First-principles data

1. wurtzite AlN with In on 12.5% of the cation sites and Y on 12.5% of the cation sites, stress-free, one quasi-random Al36In6Y6N48 cell, single domain: r²SCAN+rVV10 clamped-ion piezoelectric constant e33 -0.54 C/m2, relaxed-ion minus clamped-ion piezoelectric constant e33 2.24 C/m2, C33 (clamped-ion) 401 GPa
2. gaseous ZnH(OiPr)⁺, doublet, cation of: hydrido(isopropoxo)zinc: ωB97X-D3(BJ) Hirshfeld charge of the zinc atom 0.64 e, Hirshfeld atomic charge of the terminal H on the Zn centre -0.07 e, net Hirshfeld charge on the OiPr ligand 0.43 e, Hirshfeld spin population ρ_spin(Zn) 0.03, Hirshfeld spin population of the monatomic H ligand on the central Zn 0.00, Hirshfeld spin population of the OiPr group 0.98